## Rh3Te2 (space group Cmcm)
r²SCAN, from the optical spectrum results
free-carrier plasma energy: 3.76 eV

## cubic PdSn2 (space group Fm-3m)
r²SCAN, from the optical spectrum results
free-carrier plasma energy: 6.67 eV

## trigonal SrHf2N3 (space group P-3m1)
r²SCAN+rVV10, from the optical spectrum results
free-carrier plasma energy: 4.89 eV

## tetragonal Ba2IrO4 (space group I4/mmm)
r²SCAN, from the optical spectrum results
free-carrier plasma energy: 2.49 eV

## Cr3Si-type Nb3Pt, wavelength: 633, thickness: 10
r²SCAN, from the optical spectrum results
free-carrier plasma energy: 2.81 eV

## trigonal AcSiBr (space group P-3m1), wavelength: 633, thickness: 10
PBE, from the optical spectrum results
free-carrier plasma energy: 3.42 eV

## cubic Al6SiP (space group Fm-3m)
r²SCAN, from the optical spectrum results
free-carrier plasma energy: 10.73 eV

## tetragonal SrPt2Ge2 (space group P4/nmm)
r²SCAN, from the optical spectrum results
free-carrier plasma energy: 4.88 eV